Calculated properties

r²SCAN+rVV10 predicts that initially clean rutile TiO2(110) with 1.7 O atoms per nm² each replaced by 2 Cl atoms (1.15 nm² surface cell) (remark: a rebuilt layer, which a real surface needn't reach; sensitive to the slab's thickness) has a Q_Bader (mean) of added Cl bound to 1 Ti of -0.50 e and an average Cl–Ti bond length of added Cl bonded to 1 Ti of 2.204 Å. r²SCAN+rVV10 gives aluminum (100) surface, bare before adsorption, with 9.4 × 10¹⁴ O atoms/cm² adsorbed (1.27 nm² surface cell) (remark: a rebuilt layer, which a real surface needn't reach) a Q_Bader (mean) of added O bound to 3 Al of -1.78 e and an average O–Al bond length of added O bonded to 3 Al of 1.853 Å. r²SCAN+rVV10 gives 4H-SiC(0001), with one H on each top Si atom, after replacing 9.2 H per nm² by F (0.98 nm² cell) (remark: a rebuilt layer, which a real surface needn't reach; on the hexagonally stacked one of this polytype's two terraces) a Q_Bader (mean) of added F bound to 1 Si of -0.86 e and an average F–Si bond length of added F bonded to 1 Si of 1.587 Å. r²SCAN+rVV10 predicts that a rearranged F-bearing amorphous SiO2 surface in which 2.1 O atoms per nm² have each been replaced by 2 F (1.45 nm² surface cell) (remark: one patch of a glass that a learned potential made) has a Q_Bader (mean) of added F bound to 1 Si of -0.86 e and an average F–Si bond length of added F bonded to 1 Si of 1.571 Å. r²SCAN+rVV10 gives initially bare monoclinic ZrO2(-111), after adsorbing 0.8 HCl per nm² (1.33 nm² cell) a Q_Bader (mean) of added H bound to 1 O of 0.60 e and an average H–O bond length of added H bonded to 1 O of 0.965 Å. r²SCAN+rVV10 gives hydroxylated rutile SnO2(110), with 4.7 terminal OH and 4.7 bridging OH per nm², after adsorbing 1.6 HF per nm² (1.29 nm² cell) (remark: sensitive to the slab's thickness) a Q_Bader (mean) of added F bound to 1 Sn of -0.76 e and an average F–Sn bond length of added F bonded to 1 Sn of 1.976 Å. r²SCAN+rVV10 gives copper (110) surface, bare before adsorption, with 16.7 × 10¹⁴ S atoms/cm² adsorbed (0.72 nm² surface cell) (remark: a rebuilt layer, which a real surface needn't reach) a Q_Bader (mean) of added S bound to 4 Cu of -0.70 e and an average S–Cu bond length of added S bonded to 4 Cu of 2.240 Å. r²SCAN+rVV10 gives tungsten (110) surface, bare before adsorption, with 14.2 × 10¹⁴ H atoms/cm² adsorbed (0.85 nm² surface cell) a Q_Bader (mean) of added H bound to 3 W of -0.47 e and an average H–W bond length of added H bonded to 3 W of 1.991 Å. r²SCAN+rVV10 predicts that platinum (111) surface, bare before adsorption, with 15.0 × 10¹⁴ O atoms/cm² adsorbed (0.80 nm² surface cell) (remark: a rebuilt layer, which a real surface needn't reach; r2SCAN+rVV10's magnetism here may be an artefact) has a Q_Bader (mean) of added O bound to 3 Pt of -0.80 e and an average O–Pt bond length of added O bonded to 3 Pt of 2.030 Å. r²SCAN+rVV10 gives the clean p(2×2)-reconstructed Si(100) surface with asymmetric (buckled) dimers after uptake of 0.8 HF/nm² (1.18 nm² surface cell) a Q_Bader (mean) of added H bound to 1 Si of -0.66 e and an average H–Si bond length of added H bonded to 1 Si of 1.492 Å. r²SCAN+rVV10 gives bare TiN(100) following bromine adsorption, 1.4 × 10¹⁴ cm⁻² Br added (0.71 nm² surface cell) a Q_Bader (mean) of added Br bound to 1 Ti of -0.68 e and an average Br–Ti bond length of added Br bonded to 1 Ti of 2.512 Å. r²SCAN+rVV10 gives Si0.5Ge0.5(100)-(2×1), with one H on each dimer atom, after adsorbing 2.4 HF per nm² (1.23 nm² cell) (remark: a rebuilt layer, which a real surface needn't reach; one random arrangement of the alloy) a Q_Bader (mean) of added F bound to 1 Si of -0.87 e and an average F–Si bond length of added F bonded to 1 Si of 1.582 Å. r²SCAN+rVV10 predicts that HCl-covered AlN(10-10) (2.2 HCl/nm², initially bare) (0.93 nm² surface cell) has a Q_Bader (mean) of added H bound to 1 N of 0.40 e and an average H–N bond length of added H bonded to 1 N of 1.025 Å. r²SCAN+rVV10 predicts that initially bare Ru(10-10), after adsorbing 8.7 O per nm² (0.92 nm² cell) (remark: r2SCAN+rVV10's magnetism here may be an artefact) has a Q_Bader (mean) of added O bound to 3 Ru of -0.85 e and an average O–Ru bond length of added O bonded to 3 Ru of 2.018 Å. r²SCAN+rVV10 gives initially bare wurtzite ZnO(10-10) in which 6.0 O per nm² have been substituted by S (1.34 nm² surface cell) a Q_Bader (mean) of added S bound to 4 Zn of -0.94 e and an average S–Zn bond length of added S bonded to 4 Zn of 2.364 Å. r²SCAN+rVV10 predicts that HF/hydroxylated In2O3(111) (bixbyite, 4.5 HF per nm² adsorbed on a surface with 3.4 bridging OH per nm²) (1.78 nm² surface cell) (remark: a rebuilt layer, which a real surface needn't reach) has a Q_Bader (mean) of added F bound to 1 In of -0.78 e and an average F–In bond length of added F bonded to 1 In of 2.079 Å.